The reaction Al(Me2amd)2* + F* + H(Me2amd)(g) → Al(Me2amd)3* + HF(g) (Me2amd = N,N'-dimethylacetamidinate) at a top Al atom (originally bonded to 2 O and 2 F) on amorphous Al2O3 with 7.2 F/nm² (lateral cell area of 1.11 nm²) was studied in r2SCAN+rVV10 (remark: not checked against measurements; crowded by its periodic images; one patch of a glass that a learned potential made; the surface is metastable, as it has a lower form), where its reaction energy of the ligand's uptake equals 0.86 eV. The reaction Hf(NH2)2* + F* + NH3(g) → Hf(NH2)3* + HF(g) at a top Hf atom (originally bonded to already come out onto the surface, 6.3 Å from its site, and has 6 F) on F-covered monoclinic HfO2(-111), 18.3 F atoms/nm² (with surface reconstruction, 1.31 nm² surface cell) was studied in ωB97M-V//r2SCAN+rVV10 (remark: not checked against measurements; the surface has many rebuilt forms, and lower ones may exist; the surface is metastable, as it has a lower form), where its reaction energy of the ligand's uptake equals 0.62 eV.